mBEEF run on FeRu₂Nb in P4/mmm, tetragonal, (110) surface, d_slab = 6.6 Å finished: electron work function = 4.70 eV
DFT-r2SCAN run on Au₈Sb, (110)-cut slab, ≈13 Å thick, Au → Cu substitution at the outermost Au sites finished: electron work function = 4.26 eV